Simulation summary

Within HSE06 hybrid DFT, the oxygen vacancy near the interface between Al$_2$O$_3$ and As-terminated GaAs(001) (2.2 Å inside the amorphous Al$_2$O$_3$ layer from interface 1, the top As-terminated (001) GaAs face, 4 Al neighbours bonded) (remark: one site in one model; this method missed its lab check) is found to have an isotropic part of the 27Al hyperfine tensor at the atom with the largest spin, charge state +1 of 987.9 MHz.
Within HSE06 hybrid DFT, oxygen vacancy near the Al$_2$O$_3$/Si(001) interface (Si(001)/a-Al$_2$O$_3$, lower interface (#2), 5.3 Å into the Al$_2$O$_3$, bonded to 3 Al) (remark: one site in one model; this method missed its lab check) is found to have an isotropic part of the 27Al hyperfine tensor at the atom with the largest spin, charge state +1 of 1283.5 MHz.
V_O with 2 N substituting for 2 adjacent O, near the amorphous Al$_2$O$_3$/amorphous SiO$_2$ interface (distance from interface 1 into the amorphous Al$_2$O$_3$: 1.2 Å) was studied in HSE06 hybrid DFT (remark: one site in one model; this method missed its lab check), where its isotropic part of the 27Al hyperfine tensor at the atom with the largest spin, charge state -1 equals 657.9 MHz.
Within HSE06 hybrid DFT, near-interfacial V_O defect with one H atom added, a-ZrO$_2$ on a-Al$_2$O$_3$ (distance from interface 1 into the amorphous Al$_2$O$_3$: 1.9 Å) (remark: one site in one model; the passivant doesn't stay bonded at the defect; this method missed its lab check) is found to have an isotropic part of the 27Al hyperfine tensor at the atom with the largest spin, charge state +2 of 603.9 MHz.
Within HSE06 hybrid DFT, O vacancy with 2 added H atoms near the amorphous HfO$_2$/amorphous Al$_2$O$_3$ interface (distance from interface 1 into the amorphous Al$_2$O$_3$: 0.1 Å) (remark: one site in one model; this method missed its lab check) is found to have an isotropic part of the 27Al hyperfine tensor at the atom with the largest spin, charge state +1 of 786.2 MHz.
an oxygen vacancy (V_O) in the vicinity of the β-Ga$_2$O$_3$($\bar{2}$01)/amorphous Al$_2$O$_3$ interface (z = 3.4 Å into a-Al$_2$O$_3$ (z = 0 at interface 1), bonding neighbors: 3 Al) was studied in HSE06 hybrid DFT (remark: one site in one model; this method missed its lab check), where its isotropic part of the 27Al hyperfine tensor at the atom with the largest spin, charge state +1 equals 433.9 MHz.